At the r2SCAN meta-GGA level, Hf5ZrVSb2 (space group No. 38) shows an atomic volume of 21.2 Å³/atom.